Calculated properties

## amorphous InGaZnO4 of low density (4.75 g/cm³), Ga atom (neighbours O at 1.76, 1.77 and 1.80 Å; nearest metal Ga at 3.07 Å; 2.54 Å from the defect) at an O vacancy (charge +2; the missing O was bonded to 1 In, 1 Ga and 1 Zn; nearest metals Zn at 1.9 Å, In at 2.2 Å, Ga at 2.5 Å, Ga at 3.2 Å and Ga at 3.3 Å)
HSE06 on r²SCAN geometries results
remark: such values missed their lab check; a learned potential made the glass
⁷¹Ga QCC (C_Q): 62.8 MHz
electric-field-gradient (EFG) asymmetry η: 0.20